First-principles data

r2SCAN+rVV10 predicts that CsYCdI6 (space group P312, no. 149) has a shortest Cd–I distance of 3.00 angstrom, a shortest Y–I distance of 3.03 angstrom and a shortest Cs–I distance of 3.77 angstrom.
r2SCAN predicts that TlS2IO8 (space group C2/m, no. 12) has a calculated minimum direct band gap with spin-orbit coupling of 3.14 eV.
r2SCAN shifted to the HSE06 gap predicts that Nd3CuGeS7 (space group P63, no. 173) has a refractive index for 589 nm light polarised normal to the c axis of 2.79 and a n (E ∥ c, λ = 589 nm) of 2.68.
r2SCAN+rVV10 shifted to the HSE06 gap gives NaSrYBr6 (space group P-31c, no. 163) a refractive index for 589 nm light polarised normal to the c axis of 1.82 and a n (E ∥ c, λ = 589 nm) of 1.80.